{"formula": "L12 ZrRh3", "sg": "Pm-3m", "case": "+1.2% biaxial strain in the (111) plane", "xc": "SCAN", "electronic DOS in a window of about ±0.2 eV centered on the Fermi energy [states/eV per atom]": 0.821, "mean carrier speed at the Fermi energy [10⁵ m/s]": 4.574, "E(ε) − E(0) [meV per atom]": 6.461, "mean in-plane stress σ∥ (positive = tensile) [GPa]": 5.683}
{"formula": "tetragonal HfZrBi", "sg": "I4/mmm", "xc": "WC", "electronic DOS in a window of about ±0.2 eV centered on the Fermi energy [states/eV per atom]": 0.803}
{"formula": "hexagonal VCoGe", "sg": "P6₃/mmc", "case": "-0.8% equibiaxial strain in (0001)", "xc": "HSE06", "remark": "doubtful: the average over energy may be far from the value at the Fermi level itself, and can even change the other way", "electronic DOS in a window of about ±0.2 eV centered on the Fermi energy [states/eV per atom]": 0.714}
{"formula": "AlB3N3P", "sg": "R3m", "xc": "HSE06", "electronic DOS in a window of about ±0.2 eV centered on the Fermi energy [states/eV per atom]": 0.033}
{"formula": "MoIr2Si2", "sg": "P-3m1", "xc": "WC", "electronic DOS in a window of about ±0.2 eV centered on the Fermi energy [states/eV per atom]": 0.799}
{"formula": "orthorhombic Mn₂RhB₂", "sg": "Cmmm", "case": "+3% shear, axes [010] and [001]", "xc": "HSE12s", "electronic DOS in a window of about ±0.2 eV centered on the Fermi energy [states/eV per atom]": 0.223, "spin polarisation in the vicinity of the Fermi level [%]": 8.92, "largest atomic spin magnetic moment [μ_B]": 4.136}
{"formula": "1T-vanadium ditelluride", "sg": "P-3m1", "xc": "r2SCAN+D3(BJ)", "electronic DOS in a window of about ±0.2 eV centered on the Fermi energy [states/eV per atom]": 0.727, "mean carrier speed at the Fermi energy [10⁵ m/s]": 2.457, "spin polarisation in the vicinity of the Fermi level [%]": 73.57, "largest atomic spin magnetic moment [μ_B]": 1.634}
{"formula": "GaAl4N2As3", "sg": "R3m", "xc": "GGA-PBEsol", "electronic DOS in a window of about ±0.2 eV centered on the Fermi energy [states/eV per atom]": 0.073}
{"formula": "ThCr2Si2-type SrCo₂Si₂", "xc": "r2SCAN+rVV10", "electronic DOS in a window of about ±0.2 eV centered on the Fermi energy [states/eV per atom]": 0.341}
{"formula": "tetragonal Mo₃Ru", "sg": "P4/mmm", "xc": "GGA-PBEsol", "electronic DOS in a window of about ±0.2 eV centered on the Fermi energy [states/eV per atom]": 1.162, "mean carrier speed at the Fermi energy [10⁵ m/s]": 3.540, "orientationally averaged unscreened plasma frequency [eV]": 6.497, "in-plane Drude plasma frequency [eV]": 6.639, "Drude plasma frequency for light polarized along c [eV]": 6.205, "ρ0λ averaged over transport directions [10⁻¹⁶ Ω m²]": 5.516}
{"formula": "W3Rh2Pt", "sg": "P4/mmm", "xc": "r2SCAN+SOC", "electronic DOS in a window of about ±0.2 eV centered on the Fermi energy [states/eV per atom]": 0.470}
{"formula": "tetragonal TiNbZn₂", "sg": "P4/mmm", "xc": "OFR2", "electronic DOS in a window of about ±0.2 eV centered on the Fermi energy [states/eV per atom]": 0.649, "mean carrier speed at the Fermi energy [10⁵ m/s]": 3.970}
{"formula": "MgMoAu2", "sg": "P4/mmm", "xc": "WC", "electronic DOS in a window of about ±0.2 eV centered on the Fermi energy [states/eV per atom]": 0.504, "mean carrier speed at the Fermi energy [10⁵ m/s]": 5.588}
{"formula": "tetragonal Au₅Al", "sg": "P4/mmm", "xc": "LAK", "electronic DOS in a window of about ±0.2 eV centered on the Fermi energy [states/eV per atom]": 0.280}
{"formula": "tetragonal CdTi₂Mo", "sg": "P4/mmm", "xc": "WC", "electronic DOS in a window of about ±0.2 eV centered on the Fermi energy [states/eV per atom]": 0.915, "mean carrier speed at the Fermi energy [10⁵ m/s]": 3.063}
{"formula": "Mn3Ga2Al", "sg": "Cmmm", "case": "+3% shear strain between [010] and [001]", "xc": "HSE06", "electronic DOS in a window of about ±0.2 eV centered on the Fermi energy [states/eV per atom]": 0.352, "spin polarisation in the vicinity of the Fermi level [%]": -19.39, "largest atomic spin magnetic moment [μ_B]": 4.270}
{"formula": "orthorhombic W₂PtIr", "sg": "Amm2", "xc": "GGA-PBEsol", "electronic DOS in a window of about ±0.2 eV centered on the Fermi energy [states/eV per atom]": 0.750, "GH [GPa]": 157.2, "polycrystalline Young's modulus (Hill) [GPa]": 408.2, "Poisson's ratio (Voigt–Reuss–Hill average)": 0.299, "longitudinal sound velocity vl (polycrystalline) [km s⁻¹]": 5.110, "isotropic aggregate VS [km s⁻¹]": 2.738}
{"formula": "tetragonal Sr₂YLaIr", "sg": "P4/mmm", "xc": "BLYP", "electronic DOS in a window of about ±0.2 eV centered on the Fermi energy [states/eV per atom]": 1.090}
{"formula": "tetragonal Ti₅MoAu₂", "sg": "P-4m2", "xc": "r²SCAN", "electronic DOS in a window of about ±0.2 eV centered on the Fermi energy [states/eV per atom]": 0.752}
{"formula": "trigonal Sc₂Ru₃Sn", "sg": "P-3m1", "xc": "r²SCAN", "electronic DOS in a window of about ±0.2 eV centered on the Fermi energy [states/eV per atom]": 0.684}
{"formula": "orthorhombic TaW₄Mo", "sg": "Cmm2", "xc": "WC", "electronic DOS in a window of about ±0.2 eV centered on the Fermi energy [states/eV per atom]": 0.427}
{"formula": "NbGe2", "sg": "P6222", "xc": "LDA", "remark": "doubtful: the average over energy may be far from the value at the Fermi level itself, and can even change the other way", "electronic DOS in a window of about ±0.2 eV centered on the Fermi energy [states/eV per atom]": 0.408}
{"formula": "cubic BaMgZnAl", "sg": "F-43m", "case": "at 1.5 GPa", "xc": "LDA (VWN)", "electronic DOS in a window of about ±0.2 eV centered on the Fermi energy [states/eV per atom]": 0.503, "mean carrier speed at the Fermi energy [10⁵ m/s]": 6.679}
{"formula": "trigonal La₃N₂S", "sg": "P-3m1", "xc": "r2SCAN+rVV10+SOC", "electronic DOS in a window of about ±0.2 eV centered on the Fermi energy [states/eV per atom]": 0.238}